Formula	Symmetry	Case	Method	Remark	Result
Heusler SnCuRh2	-	(110) facet, d_slab = 4.3 Å	r2SCAN+SOC	doubtful: it includes the strain energy of another functional's geometry	γ_surf 1.7 J/m²
RuIrCu2Al8	C222	neutral Cu-on-Al antisite (next to 11 Al, 2 Cu and 2 Ru), 36-atom cell	GGA-PBEsol	-	density of states within about 0.4 eV of the Fermi energy 0.371 states/eV per atom
Pb2MgS2Se	P3m1	(11-20) facet, d_slab = 10.1 Å	r2SCAN+rVV10	-	valence band maximum below the vacuum level 4.8 eV
NiPt2Ru3	Cm	(010) facet, d_slab = 8.1 Å	r²SCAN	-	total magnetic moment per atom 0.4 μ_B/atom
Cr3Si-type PtNb3	-	niobium-site aluminum (AlNb), 1 out of 24	r2SCAN+D3(BJ)-ATM	-	density of states within about 0.4 eV of the Fermi energy 0.924 states/eV per atom
Ga2ScLa	Fm-3m	neutral hydrogen at an interstitial site (H_i), supercell of 32 atoms	HSE12	-	density of states within about 0.4 eV of the Fermi energy 0.323 states/eV per atom
Co4ZrMg	F-43m	magnesium-site aluminum (AlMg), 1 out of 4	HSE	doubtful	total spin magnetic moment of the cell 25.08 Bohr magnetons
SnAg2Pd3	P2/m	palladium-site indium (InPd) (next to 6 Ag, 4 Pd and 2 Sn), 1 out of 12	PET-OMAD-S (machine-learned potential)	-	substitutional energy 0.4 eV
GaSF	R3m	isolated sheet, layer count 2	HISS	doubtful	valence band maximum below the vacuum level 4.6 eV
Sn3Ge2Si	I-4m2	(100) facet, hydrogen-terminated film, 8.6 Å thick	HSE	-	electron affinity (EA) 3.4 eV
W3Ta4	R-3m	tantalum-site hafnium (HfTa) (next to 4 Ta and 4 W), 1 out of 16	AM05	doubtful: it includes the strain energy of another functional's geometry	substitutional energy 0.6 eV
SnZr2	P4/nmm	(100) facet, d_slab = 10.2 Å	r²SCAN	-	γ_surf 1.8 J/m²